trigonal LaMnCrO6 (P-31c, no. 163) by r2SCAN+U -> shear modulus 54.2 GPa, elastic modulus 146 GPa, Poisson's ratio (μ) 0.34, volumetric mass density 5.17 g/cm3, hydrostatic bulk modulus 150 GPa, universal anisotropy 1.8
monoclinic Ba3Np2VO9 (Cc, no. 9) by r2SCAN+U -> μ_V 1.49 μB
triclinic C9H10ClNO2 (P-1, no. 2) by r2SCAN+rVV10 -> C44 11.6 GPa, C55 6.3 GPa, C66 6.6 GPa, C14 1.7 GPa, C15 1.1 GPa, C16 -0.3 GPa
tetragonal Sr2PdCu3Sn4 (P-4m2, no. 115) by DFT-r2SCAN -> n(Sn 5p) per atom summed over filled states 3.2, centroid of the occupied Sn 5p PDOS (EF = 0) -2.67 eV
rhombohedral Y3C2 (R-3m, no. 166) by r2SCAN+rVV10 -> volume per atom 21.2 Å^3/atom
orthorhombic PuI3Br (Imma, no. 74) by r2SCAN+rVV10 -> net magnetization 0.00 μB per atom
tetragonal TaVRu (P4/nmm, no. 129) by DFT-r2SCAN -> worst-axis ρ0λ 23.3 ×10⁻¹⁶ Ω m², transport spin polarization -8 %
rhombohedral InHf2(PO4)3 (R-3c, no. 167) by DFT-r2SCAN -> C11 181 GPa, C12 90.2 GPa, C13 110 GPa, C33 200 GPa, C44 80.6 GPa, C14 -14.5 GPa